PBEsol on rescaled r²SCAN geometries predicts that the Ti_Cu + H_i defect complex in cubic Cu [Fm-3m, no. 225] (supercell of 108 sites, pair distance 1.96 Å, 4 shared host neighbours, H with 5 neighbouring Cu) (remark: not checked against measurements) has a binding energy (positive if they attract) of 0.092 eV.
RPBE on r²SCAN+rVV10 geometries gives one Rh atom on freestanding graphene with a single C vacancy surrounded by 3 substitutional N atoms in place of its rim atoms (remark: the same calculation in r2SCAN+rVV10 missed its lab check) a binding energy (at its deepest site, against the free atom, positive if bound) of 3.35 eV, an energy relative to the free atom (at the transition state for passing through) of -1.18 eV, an energy relative to an adatom on the pristine sheet (at its deepest site) of -2.45 eV and an energy relative to an adatom on the pristine sheet (at the transition state for passing through) of -0.27 eV.
rev-vdW-DF2 on r²SCAN+rVV10 geometries gives a lone Cu atom on free-standing trigonal-prismatic (1H) monolayer MoS$_{2}$ with two O replacing the stacked S pair of one column (remark: the same calculation in r2SCAN+rVV10 missed its lab check; a site away from the opening is lower) a binding energy (at its deepest site, against the free atom, positive if bound) of 1.22 eV and an energy relative to an adatom on the pristine sheet (at its deepest site) of 0.13 eV.
HSE06+rVV10 on r²SCAN+rVV10 geometries gives Mo adatom on a free-standing 1T-HfSe$_{2}$ monolayer with a nearest-neighbour Se divacancy across the layer, one vacancy in the top and one in the bottom face (remark: the same calculation in r2SCAN+rVV10 missed its lab check; includes a lasting relaxation of the sheet; the empty opening is metastable) a binding energy (at its deepest site, against the free atom, positive if bound) of 3.68 eV and an energy relative to an adatom on the pristine sheet (at its deepest site) of -0.93 eV.